Compound & Theory & Remark & ΔE for host + HI(g) → host with I replacing one Si + ½ H$_{2}$(g) + Si(s) [eV] \\
\hline
I in place of one Si atom 3.2 Å below the Si-terminated Mo3Si(110) surface & RPBE on rescaled rev-vdW-DF2 geometries & the same calculation in rev-vdW-DF2 missed its lab check on pure metals & 5.36 \\